[rev-vdW-DF2] YGe2InTe5 in P3m1, -2% biaxial strain in the (0001) plane: cell parameter a = 4.189 Å, length of lattice vector c = 17.39 Å, D_calc = 6.200 g/cm3, mean NN distance = 2.935 Å, shortest center-to-vertex distance in the Te coordination polyhedron = 2.856 Å, longest Te–X distance (X = first-shell neighbor) = 3.206 Å
[GGA-PBE] Bi2GeS2Te2 in Imm2, 1.5 GPa: cell parameter a = 5.722 Å, unit cell dimension b = 6.097 Å, length of lattice vector c = 11.88 Å, D_calc = 6.491 g/cm3, mean NN distance = 2.677 Å, shortest center-to-vertex distance in the S coordination polyhedron = 2.312 Å
[GGA-PBEsol] AgLi3 in P6_3/mmc: cell parameter a = 5.706 Å, length of lattice vector c = 4.635 Å, D_calc = 3.270 g/cm3, mean NN distance = 2.766 Å, minimum Ag–neighbor distance d_min = 2.810 Å
[GGA-PBEsol] B2ScTa in Pmn2_1: cell parameter a = 3.135 Å, unit cell dimension b = 6.431 Å, length of lattice vector c = 4.704 Å, D_calc = 8.668 g/cm3, mean NN distance = 2.140 Å, shortest center-to-vertex distance in the Ta coordination polyhedron = 2.381 Å
[r²SCAN] Sr2HfSnO6 in I4/m: cell parameter a = 5.717 Å, length of lattice vector c = 8.229 Å, D_calc = 7.018 g/cm3, mean NN distance = 2.171 Å
[GGA-PBEsol] Ge4Pb3Si in P3m1, uniaxial [1-100] strain of -0.75%: cell parameter a = 4.295 Å, length of lattice vector c = 14.24 Å, D_calc = 6.828 g/cm3, mean NN distance = 2.566 Å, shortest center-to-vertex distance in the Ge coordination polyhedron = 2.443 Å, longest Ge–X distance (X = first-shell neighbor) = 2.687 Å
[PBE+D3(BJ)] MoSeTe in P6_3mc: cell parameter a = 3.386 Å, length of lattice vector c = 13.17 Å, D_calc = 7.683 g/cm3, mean NN distance = 2.596 Å, shortest center-to-vertex distance in the Te coordination polyhedron = 2.712 Å, longest Te–X distance (X = first-shell neighbor) = 2.712 Å
[r²SCAN] L12 Pt3Sn, 2 GPa: cell parameter a = 4.018 Å, D_calc = 18.02 g/cm3, mean NN distance = 2.841 Å, shortest center-to-vertex distance in the Pt coordination polyhedron = 2.841 Å, longest Pt–X distance (X = first-shell neighbor) = 2.841 Å, volume strain εV = -0.870 % [experimental value: Pt3Sn (Cu3Au type (L1_2), Pm-3m) at ambient pressure: a = 3.998 Å (from Sn-rich two-phase alloys, X-ray diffraction)]